Calculated properties

HISS predicts that a vacancy on the Si site near the interface of HfO₂/SiO₂ on Si₀.₇₅Ge₀.₂₅(001) pseudomorphic to Si (IF 4, lower (001) Si₀.₇₅Ge₀.₂₅ face against SiO₂, depth 3.1 Å in Si₀.₇₅Ge₀.₂₅, NN: 2 Ge, 2 Si) (remark: one site in one model; shallow levels aren't counted; a nearby site is lower; a lower state of another sort isn't counted) has a stable charge with the Fermi level at the VBM of Si0.75Ge0.25 of 1 e and a stable charge with the Fermi level at the CBM of Si0.75Ge0.25 of -2 e.
HISS gives a V_Ge center in the near-interface region of SiO₂-on-Si₀.₇₅Ge₀.₂₅(110) with Si₀.₇₅Ge₀.₂₅ strained in plane to Si (z = 4.8 Å into Si₀.₇₅Ge₀.₂₅, with z = 0 at interface 1, site surrounded by 1 Ge and 3 Si nearest neighbours) (remark: one site in one model; shallow levels aren't counted; a nearby site is lower; a lower state of another sort isn't counted; the carrier is trapped on other atoms nearby) a stable charge with the Fermi level at the VBM of Si0.75Ge0.25 of 0.00 e and a stable charge with the Fermi level at the CBM of Si0.75Ge0.25 of -2 e.